| Crystal | Method | Remark | log10 of the high-pressure-limit rate constant (cm³ molecule⁻¹ s⁻¹) at 100 °C | log10 of the high-pressure-limit rate constant (cm³ molecule⁻¹ s⁻¹) at 200 °C | log10 of the high-pressure-limit rate constant (cm³ molecule⁻¹ s⁻¹) at 300 °C | log10 of the high-pressure-limit rate constant (cm³ molecule⁻¹ s⁻¹) at 400 °C |
|---|---|---|---|---|---|---|
| gas-phase protolysis Mo(N(CH3)2)4 + CH3CH(CH3)OH → Mo(CH3CH(CH3)O)(N(CH3)2)3 + HN(CH3)2 | transition-state theory with Eckart tunneling on PBE0-D3(BJ)//ωB97X-D3(BJ) | the same calculation in ωB97M-V missed its lab check on rates | -17.9 | -17.5 | -17.2 | -16.9 |
| the gas-phase protolysis TaH3Cp2 + CH3OH → TaH3(CH3O)Cp + CpH | transition-state theory with Eckart tunneling on PW6B95-D3(BJ)//ωB97X-D3(BJ) | the same calculation in ωB97M-V missed its lab check on rates | -33.8 | -29.6 | -26.8 | -24.8 |